We ran LDA on ZrO2:Gd,Nb (3.12 and 3.12 cat%, respectively) in the monoclinic P21/c phase (stress-free, one quasi-random Zr30GdNbO64 cell) (remark: not checked against measurements) and found that its one third of the trace of the optical dielectric tensor is 5.34.
When ZrO2 in the tetragonal P42/nmc phase with 6.25% germanium substitution on the cation sublattice (clamped to the polar phase's (111) plane at 0% biaxial strain, in its own lowest orientation, one quasi-random Zr30Ge2O64 cell) is calculated with r2SCAN+rVV10 (remark: not checked against measurements), the one third of the trace of the optical dielectric tensor is 5.03.
We ran PBEsol on tetragonal (P42/nmc) Hf0.5Zr0.5O2 with Gd on 3.12% of the cation sites and Ta on 3.12% of the cation sites (stress-free, one quasi-random Hf15Zr15GdTaO64 cell) (remark: not checked against measurements; the cell is held, and may deform if free) and found that its one third of the trace of the optical dielectric tensor is 5.38.
When P42/nmc-phase HfO2 whose cation sites are 3.12% Sr and whose O sites are 1.56% vacant, the vacancies compensating the dopant (stress-free, one quasi-random Hf31SrO63 cell) is calculated with LDA (remark: not checked against measurements; the tetragonal cell is distorted, and is tetragonal only on average), the one third of the trace of the optical dielectric tensor is 5.10.
We ran r²SCAN on Zr-doped Pca21 HfO2, 50% of cation sites, with (100)-layered dopants occupying adjacent cation planes in sequence (stress-free, Hf16Zr16O64 cell) (remark: not checked against measurements) and found that its one third of the trace of the optical dielectric tensor is 4.88.
When the tetragonal polymorph of HfO2 (P42/nmc) with 6.25% of its cation sites taken by Y and 6.25% by Nb (clamped to the polar phase's (001) plane at 0% biaxial strain, in its own lowest orientation, one quasi-random Hf28Y2Nb2O64 cell) is calculated with r²SCAN (remark: not checked against measurements; the tetragonal cell is distorted, and is tetragonal only on average), the one third of the trace of the optical dielectric tensor is 4.73.
When Fe-doped polar orthorhombic HfO2 (Pca2₁) with Fe on 12.5% of cation sites and charge-compensating vacancies on 3.12% of O sites (stress-free, one quasi-random Hf28Fe4O62 cell) is calculated with HSE06 (remark: not checked against measurements), the one third of the trace of the optical dielectric tensor is 4.46.
We ran r2SCAN+rVV10 on the tetragonal polymorph of HfO2 (P42/nmc) with 6.25% of its cation sites taken by Al and 6.25% by Ta (clamped to the polar phase's (001) plane at 0% biaxial strain, in its own lowest orientation, one quasi-random Hf28Al2Ta2O64 cell) (remark: not checked against measurements; the tetragonal cell is distorted, and is tetragonal only on average) and found that its one third of the trace of the optical dielectric tensor is 4.64.
We ran LDA on HfO2:Mg (6.25 cat%) in the monoclinic P21/c phase with compensating V_O on 3.12% of sites (stress-free, one quasi-random Hf30Mg2O62 cell) (remark: not checked against measurements) and found that its one third of the trace of the optical dielectric tensor is 4.83.
When Hf0.75Zr0.25O2:Al (12.5 cat%) in the monoclinic P21/c phase with compensating V_O on 3.12% of sites (stress-free, one quasi-random Hf21Zr7Al4O62 cell) is calculated with r²SCAN (remark: not checked against measurements), the one third of the trace of the optical dielectric tensor is 4.39.
We ran LDA on t-ZrO2 (P42/nmc) with 3.12% N on the anion sites and 1.56% compensating O vacancies (per O site) (clamped to the polar phase's (001) plane at -2% biaxial strain, in its own lowest orientation, Zr32O61N2 cell) (remark: not checked against measurements) and found that its one third of the trace of the optical dielectric tensor is 5.72.
When polar o-HfO2 co-doped with cation-site Y (6.25%) and anion-site F (3.12%) (stress-free, one quasi-random Hf30Y2O62F2 cell) is calculated with HSE06 (remark: not checked against measurements), the one third of the trace of the optical dielectric tensor is 4.32.
When HfO2 (polar orthorhombic, Pca2_1) with Ce on 6.25% of cation sites, dopants filling adjacent cation planes in turn, the planes perpendicular to the orthorhombic c axis of the polar phase (stress-free, Hf30Ce2O64 cell) is calculated with HSE06 (remark: not checked against measurements), the one third of the trace of the optical dielectric tensor is 4.49.
We ran PBEsol on P42/nmc-phase HfO2 whose cation sites are 12.5% Tb and whose O sites are 3.12% vacant, the vacancies compensating the dopant (stress-free, one quasi-random Hf28Tb4O62 cell) (remark: not checked against measurements; the tetragonal cell is distorted, and is tetragonal only on average; the cell is held, and may deform if free) and found that its one third of the trace of the optical dielectric tensor is 5.05.
We ran r2SCAN+rVV10 on Hf0.5Zr0.5O2 in the tetragonal P42/nmc phase with 6.25% silicon substitution on the cation sublattice (clamped to the polar phase's (111) plane at +3% biaxial strain, in its own lowest orientation, one quasi-random Hf15Zr15Si2O64 cell) (remark: not checked against measurements; the tetragonal cell is distorted, and is tetragonal only on average) and found that its one third of the trace of the optical dielectric tensor is 4.75.
We ran HSE06 on the tetragonal polymorph of ZrO2 (P42/nmc) with 3.12% of its cation sites taken by Mg and 3.12% by W (stress-free, one quasi-random Zr30MgWO64 cell) (remark: not checked against measurements; the tetragonal cell is distorted, and is tetragonal only on average) and found that its one third of the trace of the optical dielectric tensor is 4.69.
We ran PBEsol on P42/nmc-phase HfO2 whose cation sites are 6.25% Al and whose O sites are 1.56% vacant, the vacancies compensating the dopant (clamped to the polar phase's (001) plane at -3% biaxial strain, in its own lowest orientation, one quasi-random Hf30Al2O63 cell) (remark: not checked against measurements; the tetragonal cell is distorted, and is tetragonal only on average) and found that its one third of the trace of the optical dielectric tensor is 5.02.
When tetragonal (P42/nmc) HfO2 with Si on 6.25% of the cation sites, the dopants occupying adjacent cation planes in turn, normal to the c axis of the polar phase (stress-free, Hf30Si2O64 cell) is calculated with r²SCAN (remark: not checked against measurements; the tetragonal cell is distorted, and is tetragonal only on average; the cell is held, and may deform if free), the one third of the trace of the optical dielectric tensor is 4.62.
We ran LDA on P42/nmc-phase ZrO2 whose cation sites are 6.25% Gd and whose O sites are 1.56% vacant, the vacancies compensating the dopant (clamped to the polar phase's (111) plane at 0% biaxial strain, in its own lowest orientation, one quasi-random Zr30Gd2O63 cell) (remark: not checked against measurements) and found that its one third of the trace of the optical dielectric tensor is 5.51.
When tetragonal (P42/nmc) HfO2 with Sn on 12.5% of the cation sites (stress-free, one quasi-random Hf28Sn4O64 cell) is calculated with r²SCAN (remark: not checked against measurements; the tetragonal cell is distorted, and is tetragonal only on average), the one third of the trace of the optical dielectric tensor is 4.65.
When monoclinic (P21/c) HfO2 with Sc on 3.12% of cation sites and F on 1.56% of anion sites (stress-free, one quasi-random Hf31ScO63F cell) is calculated with LDA (remark: not checked against measurements), the one third of the trace of the optical dielectric tensor is 4.94.
When monoclinic (P21/c) Hf0.5Zr0.5O2 with Sc on 6.25% of the cation sites and compensating vacancies on 1.56% of the O sites (stress-free, one quasi-random Hf15Zr15Sc2O63 cell) is calculated with HSE06 (remark: not checked against measurements), the one third of the trace of the optical dielectric tensor is 4.35.
We ran LDA on P42/nmc-phase ZrO2 whose cation sites are 6.25% La and whose O sites are 1.56% vacant, the vacancies compensating the dopant (clamped to the polar phase's (001) plane at -3% biaxial strain, in its own lowest orientation, one quasi-random Zr30La2O63 cell) (remark: not checked against measurements) and found that its one third of the trace of the optical dielectric tensor is 5.53.
When the tetragonal polymorph of HfO2 (P42/nmc) with 3.12% of its cation sites taken by Al and 3.12% by V (stress-free, one quasi-random Hf30AlVO64 cell) is calculated with r2SCAN+rVV10 (remark: not checked against measurements; the tetragonal cell is distorted, and is tetragonal only on average), the one third of the trace of the optical dielectric tensor is 4.78.
We ran LDA on Ge-alloyed polar Pca2₁ Hf0.5Zr0.5O2 with Ge on 18.8% of cation sites (stress-free, one quasi-random Hf13Zr13Ge6O64 cell) (remark: not checked against measurements) and found that its one third of the trace of the optical dielectric tensor is 5.21.
We ran LDA on monoclinic (P21/c) ZrO2 with Zn on 3.12% of the cation sites and Mo on 3.12% of the cation sites (stress-free, one quasi-random Zr30ZnMoO64 cell) (remark: not checked against measurements) and found that its one third of the trace of the optical dielectric tensor is 5.46.
When La,Ta-codoped polar orthorhombic HfO2 (Pca2₁) with 6.25% La and 6.25% Ta on the cation sites (stress-free, one quasi-random Hf28La2Ta2O64 cell) is calculated with r2SCAN+rVV10 (remark: not checked against measurements), the one third of the trace of the optical dielectric tensor is 4.79.
When polar orthorhombic (Pca21) ZrO2 with Al on 9.38% of the cation sites and V on 9.38% of the cation sites (stress-free, one quasi-random Zr26Al3V3O64 cell) is calculated with PBEsol (remark: not checked against measurements), the one third of the trace of the optical dielectric tensor is 5.66.
When Hf0.5Zr0.5O2 in the tetragonal P42/nmc phase with 12.5% tin substitution on the cation sublattice (stress-free, one quasi-random Hf14Zr14Sn4O64 cell) is calculated with HSE06 (remark: not checked against measurements; the tetragonal cell is distorted, and is tetragonal only on average), the one third of the trace of the optical dielectric tensor is 4.49.
We ran PBEsol on polar o-phase HfO2 with Zr replacing 25% of the cations plane by plane, in adjacent cation planes normal to its b axis (stress-free, Hf24Zr8O64 cell) (remark: not checked against measurements) and found that its one third of the trace of the optical dielectric tensor is 5.23.
We ran r²SCAN on tetragonal (P42/nmc) Hf0.5Zr0.5O2 with Al on 6.25% of the cation sites and compensating vacancies on 1.56% of the O sites (clamped to the polar phase's (001) plane at 0% biaxial strain, in its own lowest orientation, one quasi-random Hf15Zr15Al2O63 cell) (remark: not checked against measurements; the tetragonal cell is distorted, and is tetragonal only on average) and found that its one third of the trace of the optical dielectric tensor is 4.70.
When Sb-doped polar orthorhombic HfO2 (Pca2₁) with Sb on 18.8% of cation sites and charge-compensating vacancies on 4.69% of O sites (stress-free, one quasi-random Hf26Sb6O61 cell) is calculated with r2SCAN+rVV10 (remark: not checked against measurements), the one third of the trace of the optical dielectric tensor is 5.03.